First-principles data

PBEsol on HSE06 geometries predicts that Al_Ga–N_O in GaInO₄Zn (space group #10) (Ga and Zn ordered in rows, charge +2, spin 1/2, on the O site with 2 Ga and 2 Zn at a mean 1.99 Å, about Cs symmetry, nucleus: In with 6 O at 2.13 to 2.23 Å, 3.02 Å from the atom with the most spin) has a quadrupolar coupling constant C_Q of ¹¹⁵In of 145 MHz and a ∫(ρ↑ − ρ↓) dV over the atom's Voronoi cell of 0.000 electrons.
r2SCAN on r2SCAN+rVV10 geometries predicts that a C atom (in C12H31AlN3; bonded to 3 H and C; 1.6 Å above the adsorbate-free surface's top heavy atom; one of 3 alike) of reacted Al(NEt2)3 (turned into C12H31AlN3 (with H from the slab, on O)) on OH-terminated α-cristobalite SiO₂(101) bearing 4.9 single Si–OH groups per square nanometer (adsorbed at a surface density of 0.61 × 10¹⁴ per cm²) (remark: other products may be lower) has a C Bader charge (ground state) of 0.02 e, a Q_Bader of C (final state, incl. core-hole charge) of -1.11 e, a ΔN_Bader of the adsorbate (core-hole state minus ground state, overestimates charge transfer) of 0.06 and a CLS_max − CLS_min for C 1s over like atoms (initial state) of 0.23 eV.